DFT results

Crystal; Case; Theory; Remark; O 1s XPS binding energy shift (initial-state approximation) referenced to the mean of all O sites in the defect-free film [eV]; O 1s binding energy shift in the initial-state approximation, relative to the same atom without the defect [eV]
amorphous InGaZnO4; "O atom (of a hydroxyl; neighbours Zn at 2.02 Å (which has 5 O), Zn at 2.14 Å (4 O), In at 2.40 Å (6 O); H at 0.989 Å; 0.99 Å from the defect) at interstitial H (charge -1; as a hydroxyl; nearest metals Zn at 2.4 Å, Zn at 2.4 Å, Zn at 2.5 Å, In at 2.7 Å and Ga at 2.8 Å)"; r²SCAN; "not checked against measurements; a learned potential made the glass; metals trap two of the electrons, and in HSE06 such forms are almost never as stable as charge +1; includes a lasting rearrangement of the glass; without the cell's charged background, about 0.2 eV higher per unit of positive charge; with the core hole its sign may differ"; 0.42; 0.91